First-principles data

AsGe5Te4 (I4/mmm, No. 139) by r2SCAN+rVV10 → elastic constant (C11) 102 GPa, elastic constant (C12) 64.3 GPa, elastic constant (C13) 10.0 GPa, elastic constant (C33) 82.3 GPa, elastic constant (C44) 9.9 GPa, elastic constant (C66) 56.5 GPa
YCr(BO3)2 (R-3) by r2SCAN+U → elastic constant (C15) -22.1 GPa
fresnoite-type Cs2O8V3 by r2SCAN+U → elastic constant (C11) 108 GPa, elastic constant (C12) 53.0 GPa, elastic constant (C13) 22.8 GPa, elastic constant (C33) 39.7 GPa, elastic constant (C44) 15.0 GPa, elastic constant (C66) 35.1 GPa
Ga2MgZn6 (Immm, No. 71) by r²SCAN (remark: elastically unstable) → elastic constant (C44) 5.5 GPa, elastic constant (C55) 9.2 GPa, elastic constant (C66) -2.3 GPa
N2VZr2 (C2/m, No. 12) by r²SCAN → elastic constant (C46) -6.3 GPa
CLa5S4 (I4/m, No. 87) by r²SCAN → elastic constant (C11) 172 GPa, elastic constant (C12) 49.6 GPa, elastic constant (C13) 29.4 GPa, elastic constant (C33) 195 GPa, elastic constant (C44) 33.0 GPa, elastic constant (C66) 49.5 GPa
CrF6Mo (R-3, No. 148) by r2SCAN+U → elastic constant (C11) 63.7 GPa, elastic constant (C12) -6.7 GPa, elastic constant (C13) 31.7 GPa, elastic constant (C33) 88.2 GPa, elastic constant (C44) 56.5 GPa, elastic constant (C14) -28.1 GPa
K2ZnCr4O14·2H2O (P-1, No. 2) by r²SCAN → elastic constant (C24) 6.9 GPa, elastic constant (C25) -2.5 GPa, elastic constant (C26) -1.0 GPa, elastic constant (C34) -5.6 GPa, elastic constant (C35) 2.0 GPa, elastic constant (C36) -4.3 GPa
alpha-GeS by r2SCAN+rVV10 → elastic constant (C44) 42.5 GPa, elastic constant (C55) 19.2 GPa, elastic constant (C66) 24.6 GPa
F2N2O4Xe (P-1, No. 2) by r2SCAN+rVV10 → elastic constant (C44) 11.7 GPa, elastic constant (C55) 11.3 GPa, elastic constant (C66) 10.1 GPa, elastic constant (C14) -3.8 GPa, elastic constant (C15) -3.5 GPa, elastic constant (C16) 3.5 GPa
Sc3ZrSi8 (Pmm2) by r²SCAN → elastic constant (C44) 90.9 GPa, elastic constant (C55) 101 GPa, elastic constant (C66) 116 GPa
PtSnY2 (P21/m, No. 11) by r²SCAN → elastic constant (C44) 59.0 GPa, elastic constant (C55) 37.4 GPa, elastic constant (C66) 57.5 GPa, elastic constant (C15) 13.5 GPa, elastic constant (C25) -4.1 GPa, elastic constant (C35) -6.6 GPa
AlH6Pr (R-3m, No. 166) by r²SCAN → elastic constant (C11) 145 GPa, elastic constant (C12) 28.8 GPa, elastic constant (C13) 18.3 GPa, elastic constant (C33) 248 GPa, elastic constant (C44) 33.7 GPa, elastic constant (C14) -1.4 GPa
Ba3BiO6Sr (R-3, No. 148) by r²SCAN → elastic constant (C15) -1.5 GPa
Ag5Sc2F12 (C2/m) by r²SCAN (remark: elastically unstable) → elastic constant (C44) -10.5 GPa, elastic constant (C55) 8.5 GPa, elastic constant (C66) 6.5 GPa, elastic constant (C15) 2.5 GPa, elastic constant (C25) 6.9 GPa, elastic constant (C35) 5.6 GPa
CuRu2Y3 (P4/mmm, No. 123) by r²SCAN → elastic constant (C11) 182 GPa, elastic constant (C12) 42.8 GPa, elastic constant (C13) 70.7 GPa, elastic constant (C33) 138 GPa, elastic constant (C44) 38.4 GPa, elastic constant (C66) 33.2 GPa
Ni6SiZr2 (C2/m, No. 12) by r²SCAN → elastic constant (C44) 62.0 GPa, elastic constant (C55) 88.6 GPa, elastic constant (C66) 80.0 GPa, elastic constant (C15) -12.9 GPa, elastic constant (C25) 29.1 GPa, elastic constant (C35) -7.9 GPa
Fe4GaRu8Si3 (R-3m, No. 166) by r²SCAN → elastic constant (C11) 445 GPa, elastic constant (C12) 174 GPa, elastic constant (C13) 162 GPa, elastic constant (C33) 456 GPa, elastic constant (C44) 126 GPa, elastic constant (C14) 15.5 GPa
Ag4FS (P-1, No. 2) by r²SCAN → elastic constant (C45) -4.8 GPa, elastic constant (C46) -4.0 GPa, elastic constant (C56) 3.3 GPa
Ti5Si (Cmmm) by r²SCAN → elastic constant (C11) 171 GPa, elastic constant (C12) 71.8 GPa, elastic constant (C13) 114 GPa, elastic constant (C22) 206 GPa, elastic constant (C23) 86.4 GPa, elastic constant (C33) 171 GPa
CuGa2LaMg (I-4m2, No. 119) by r²SCAN → elastic constant (C11) 128 GPa, elastic constant (C12) 40.2 GPa, elastic constant (C13) 51.1 GPa, elastic constant (C33) 106 GPa, elastic constant (C44) 52.0 GPa, elastic constant (C66) 46.4 GPa
LiNiPO4 (Cmcm) by r2SCAN+U → elastic constant (C11) 266 GPa, elastic constant (C12) 67.5 GPa, elastic constant (C13) 73.9 GPa, elastic constant (C22) 253 GPa, elastic constant (C23) 92.4 GPa, elastic constant (C33) 219 GPa
MnSe4Te (C2/m, No. 12) by r2SCAN+rVV10 → elastic constant (C46) -2.5 GPa
CaLaRh (R-3m) by r2SCAN+rVV10 → elastic constant (C11) 54.0 GPa, elastic constant (C12) 27.7 GPa, elastic constant (C13) 21.5 GPa, elastic constant (C33) 28.3 GPa, elastic constant (C44) 10.6 GPa, elastic constant (C14) 3.8 GPa
Au6BaZn (R-3m, No. 166) by r²SCAN → elastic constant (C11) 135 GPa, elastic constant (C12) 76.3 GPa, elastic constant (C13) 58.9 GPa, elastic constant (C33) 117 GPa, elastic constant (C44) 7.8 GPa, elastic constant (C14) -1.9 GPa
PtY4Zn3 (P4/mmm, No. 123) by r²SCAN → elastic constant (C11) 118 GPa, elastic constant (C12) 60.4 GPa, elastic constant (C13) 54.0 GPa, elastic constant (C33) 103 GPa, elastic constant (C44) 45.4 GPa, elastic constant (C66) 47.7 GPa
MoPtTiZr (F-43m, No. 216) by r²SCAN → elastic constant (C11) 326 GPa, elastic constant (C12) 119 GPa, elastic constant (C44) 68.9 GPa
AlPdSi2Sr (I-4m2, No. 119) by r²SCAN → elastic constant (C11) 162 GPa, elastic constant (C12) 51.7 GPa, elastic constant (C13) 58.4 GPa, elastic constant (C33) 187 GPa, elastic constant (C44) 64.8 GPa, elastic constant (C66) 42.7 GPa
Ba2Mg3Pd2 (C2/m) by r²SCAN → elastic constant (C44) 25.0 GPa, elastic constant (C55) 17.5 GPa, elastic constant (C66) 19.4 GPa, elastic constant (C15) -0.9 GPa, elastic constant (C25) 0.2 GPa, elastic constant (C35) 4.0 GPa
Na5NbO5 (C2/c, No. 15) by r²SCAN → elastic constant (C46) 8.0 GPa
Cr2Ni6Pt (C2/m) by r²SCAN → elastic constant (C11) 325 GPa, elastic constant (C12) 159 GPa, elastic constant (C13) 113 GPa, elastic constant (C22) 273 GPa, elastic constant (C23) 158 GPa, elastic constant (C33) 328 GPa
H7LiMg2Ru (P63/mmc, No. 194) by r²SCAN → elastic constant (C11) 125 GPa, elastic constant (C12) 26.1 GPa, elastic constant (C13) 29.7 GPa, elastic constant (C33) 105 GPa, elastic constant (C44) 35.2 GPa